Formula & Symmetry & Case & Functional & Remark & Result & experimental value \\
\hline
Cd2AlGaAs2S2 & Pm & - & HSE & - & volume 24.0 Å³/atom & - \\
YCoNi3Sn6 & Cm & - & r²SCAN & - & density of states within about 0.4 eV of the Fermi level 0.536 states/eV per atom; energy of mixing from YCo4Sn6 and YNi4Sn6 in the I-42m structure 3.705 meV/atom & - \\
orthorhombic Mg1 O2 Sn1 & Pmm2 & two-dimensional structure, 1 layer thick & MACE-MPA-0 (machine-learned potential) & doubtful: it includes the strain energy of another functional's geometry & energy of formation -1.87 eV/atom & - \\
L12 MnNi3 & Pm-3m & - & r²SCAN+rVV10 & doubtful: the average over energy may be far from the value at the Fermi level itself, and can even change the other way & density of states within about 0.4 eV of the Fermi level 0.638 states/eV per atom; spin polarisation near the Fermi level -30.96 % & - \\
tetragonal ordered Hf$_2$Ge$_{0.5}$Si$_{0.5}$ & P4/mcc & - & r²SCAN & - & density of states within about 0.4 eV of the Fermi level 0.395 states/eV per atom & - \\
monoclinic N1 Ti1 Zr1 & C2/m & - & GGA-PBEsol & - & density of states within about 0.2 eV of the Fermi level 0.760 states/eV per atom; shear modulus (Hill average) 70.94 GPa; Young's modulus (Hill average) 186.6 GPa; Poisson's ratio (Hill average) 0.316; longitudinal speed of sound in a polycrystal 6.601 km/s; transverse speed of sound in a polycrystal 3.427 km/s & - \\
trigonal Al3 As4 In3 N2 & P3m1 & neutral vacant In site (Va$_{\mathrm{In}}$) (next to 3 N), vs. pure elements, 36 atoms/cell & r²SCAN & - & defect formation energy 4.30 eV & - \\
Cs3Cl2Br & P-3m1 & - & LAK & - & theoretical smallest direct gap 4.812 eV & - \\
rhombohedral titanium (Ti) & R$\bar{3}$m & (11$\bar{2}$0) facet, 7.2 Å thick film & HSE & - & theoretical band gap 0.00 eV & bulk Ti (P63/mmc): band gap = 0 eV (a metal, no gap) \\
Mg2Si & Fm-3m & Pb substituting for Mg, 1 in 16 & r²SCAN & - & substitution energy 1.54 eV & - \\
Sr2BiF2 & I4/mmm & - & GGA-PBEsol & - & density of states within about 0.2 eV of the Fermi level 0.144 states/eV per atom & - \\
orthorhombic barium titanate (BaTiO$_3$) & C222$_1$ & Ni on the Ti site (Ni$_{\mathrm{Ti}}$) (site 1 of 2), 1 of 6 replaced & AM05 & doubtful: it includes the strain energy of another functional's geometry & substitution energy 8.24 eV & - \\
orthorhombic La2 Pt4 Si3 Sn1 & C222 & Ga on the Si site (Ga$_{\mathrm{Si}}$) (5-fold site), 1 of 9 replaced & r²SCAN+rVV10 & - & density of states within about 0.4 eV of the Fermi level 0.446 states/eV per atom & - \\
tetragonal Cs2 H4 Pt1 & P4$_2$/mnm & - & vdW-DF3-opt1 & doubtful: it includes the strain energy of another functional's geometry & energy of formation -0.46 eV/atom & - \\
trigonal Al3 Ca3 Sn2 Zn1 & P31m & In on the Sn site (In$_{\mathrm{Sn}}$), 1 of 12 replaced & PET-MAD-S 1.6 (machine-learned potential) & - & substitution energy 0.37 eV & - \\
orthorhombic Mg1 Pb2 S1 Se2(100) surface & Imm2 & 6.1 Å thick film & r²SCAN+SOC & doubtful: it includes the strain energy of another functional's geometry & surface energy 0.69 J/m2 & - \\